With r2SCAN+rVV10, we obtain for Ag2CdGeTe4 (space group P-421m) a D_calc of 5.96 g/cm3, an E_hull (compound itself excluded from the hull) of 21 meV per atom and an atomisation energy per atom of 2.87 eV per atom.
Calculations on Fe2CoIr3 intermetallic (space group Cmmm) with r2SCAN yield a D_calc of 15.71 g/cm3, an E_hull (compound itself excluded from the hull) of 45 meV per atom, an atomisation energy per atom of 6.01 eV per atom and a D(E_F) of 0.51 per eV per atom.
With r2SCAN, we obtain for ordered LiHg0.5Zn0.5I2 (space group I-42m) a D_calc of 4.50 g/cm3, an E_hull (compound itself excluded from the hull) of 104 meV per atom and an atomisation energy per atom of 2.12 eV per atom.
With r2SCAN, we obtain for SrPdIn4 intermetallic (space group Cmcm) a D_calc of 7.32 g/cm3, an E_hull (compound itself excluded from the hull) of 0 meV per atom, an atomisation energy per atom of 3.13 eV per atom and a D(E_F) of 0.33 per eV per atom.
Calculations on the strontium hafnium oxide Sr3HfO5 (space group C2) with r2SCAN yield a D_calc of 6.05 g/cm3, an E_hull (compound itself excluded from the hull) of 43 meV per atom and an atomisation energy per atom of 6.19 eV per atom.
Calculations on the lanthanum molybdenum oxide La2MoO6 (space group I-42m) with r2SCAN yield a D_calc of 5.23 g/cm3, an E_hull (compound itself excluded from the hull) of 84 meV per atom and an atomisation energy per atom of 6.49 eV per atom.
With r2SCAN, we obtain for SrCr3Si (space group P21/m) a D_calc of 4.57 g/cm3, an E_hull (compound itself excluded from the hull) of 110 meV per atom, an atomisation energy per atom of 3.49 eV per atom and a D(E_F) of 0.22 per eV per atom.
With r2SCAN, we obtain for the tungsten rhenium carbide W2Re3C (space group P-6m2) a D_calc of 19.12 g/cm3, an E_hull (compound itself excluded from the hull) of 145 meV per atom, an atomisation energy per atom of 7.62 eV per atom and a D(E_F) of 0.83 per eV per atom.
With r2SCAN+U, we obtain for the lanthanum molybdenum oxide LaMoO3 (space group Pnma) a D_calc of 6.98 g/cm3 and an E_hull (compound itself excluded from the hull) of -72 meV per atom.
With r2SCAN, we obtain for the cadmium scandium oxide Cd2Sc2O5 (space group Amm2) a D_calc of 5.58 g/cm3, an E_hull (compound itself excluded from the hull) of 36 meV per atom and an atomisation energy per atom of 5.38 eV per atom.
With r2SCAN, we obtain for GeO2Sr (space group P21) a D_calc of 4.85 g/cm3, an E_hull (compound itself excluded from the hull) of 71 meV per atom, an atomisation energy per atom of 5.17 eV per atom and a D(E_F) of 0.00 per eV per atom.
Calculations on the iridium oxide IrO2 (space group Pbcn) with r2SCAN+rVV10 yield a D_calc of 11.93 g/cm3, an atomisation energy per atom of 5.33 eV per atom and a D(E_F) of 0.664 per eV per atom. In the lab, IrO2 (tetragonal, P42/mnm) shows a density of 11.66 g/cm³ and a cohesive energy of 4.6736 eV per atom (0 K).
With PBEsol, we obtain for LaN12NaSr4Ti4V2 (space group P4mm) a D_calc of 4.90 g/cm3, an E_hull (compound itself excluded from the hull) of 76 meV per atom and a D(E_F) of 0.24 per eV per atom.
With r2SCAN, we obtain for MgMn2Pd3 intermetallic (space group P2/m) a D_calc of 8.34 g/cm3, an E_hull (compound itself excluded from the hull) of 9 meV per atom, an atomisation energy per atom of 4.00 eV per atom and a D(E_F) of 0.18 per eV per atom.
With r2SCAN, we obtain for MgO3Si (space group Cmme) a D_calc of 2.39 g/cm3, an E_hull (compound itself excluded from the hull) of 67 meV per atom and an atomisation energy per atom of 5.98 eV per atom. As measured, MgO3Si (phase not stated) has a density of 3.19 g/cm³ (monoclinic).
Calculations on the lanthanum chromium sulfide LaCrS3 (space group Pnma) with r2SCAN yield a D_calc of 4.81 g/cm3, an E_hull (compound itself excluded from the hull) of -21 meV per atom and an atomisation energy per atom of 5.06 eV per atom. Experimentally, LaCrS3 (monoclinic, P21/c) has a density of 4.22 g/cm³ (single crystal, X-ray density).
With r2SCAN+rVV10, we obtain for the silver beryllium tin sulfide Ag2Be2SnS5 (space group P-3m1) a D_calc of 4.57 g/cm3, an E_hull (compound itself excluded from the hull) of 165 meV per atom, an atomisation energy per atom of 3.83 eV per atom and a D(E_F) of 0.31 per eV per atom.
With r2SCAN, we obtain for the lutetium copper oxide Lu3CuO5 (space group Pm) a D_calc of 8.62 g/cm3, an E_hull (compound itself excluded from the hull) of 90 meV per atom and an atomisation energy per atom of 6.67 eV per atom.
With r2SCAN+U, we obtain for orthorhombic CrLaO3 a D_calc of 6.73 g/cm3 and an E_hull (compound itself excluded from the hull) of -127 meV per atom. As measured, it has a density of 6.65 g/cm³ (theoretical full density).
Calculations on NpPd2Sb (space group P63/mmc) with r2SCAN+rVV10 yield a D_calc of 11.44 g/cm3, an E_hull (compound itself excluded from the hull) of 48 meV per atom, an atomisation energy per atom of 4.88 eV per atom and a D(E_F) of 0.50 per eV per atom.
With r2SCAN+U, we obtain for Co2InAlO6 (space group P63/mcm) a D_calc of 5.63 g/cm3 and an E_hull (compound itself excluded from the hull) of 182 meV per atom.
With r2SCAN, we obtain for Pr2RhPt3 (space group R-3m) a D_calc of 13.87 g/cm3, an E_hull (compound itself excluded from the hull) of -1 meV per atom and a D(E_F) of 0.77 per eV per atom.
With r2SCAN+U, we obtain for the copper magnesium oxide CuMgO2 (space group I41/amd) a D_calc of 5.15 g/cm3.
Calculations on Zn2GeS4 (space group I-4) with r2SCAN yield a D_calc of 3.81 g/cm3, an E_hull (compound itself excluded from the hull) of 19 meV per atom and an atomisation energy per atom of 3.38 eV per atom.